crystal & space group & system & theory & result \\
\hline
orthorhombic Ti3Sn & - & under 4 GPa & optB86b-vdW & density of states within about 0.2 eV of the Fermi level 0.936 states/eV per atom \\
cubic CrIr3 & Pm-3m, No. 221 & under +1.5% shear between [110] and [001] & DFT (PBEsol) & density of states within about 0.2 eV of the Fermi level 0.708 states/eV per atom; mean Fermi velocity 5.781 10⁵ m/s; spin polarisation near the Fermi level 39.21 %; largest spin moment on one atom 1.502 μB; energy relative to the unstrained cell 2.772 meV/atom; shear stress 4.433 GPa \\
orthorhombic CoPdNi & Imm2, No. 44 & - & DFT (r2SCAN) & density of states within about 0.2 eV of the Fermi level 0.717 states/eV per atom; mean Fermi velocity 3.890 10⁵ m/s; spin polarisation near the Fermi level -64.69 %; largest spin moment on one atom 2.106 μB \\
orthorhombic CrIr3Ru2 & Amm2, No. 38 & - & DFT-LDA & density of states within about 0.2 eV of the Fermi level 0.770 states/eV per atom \\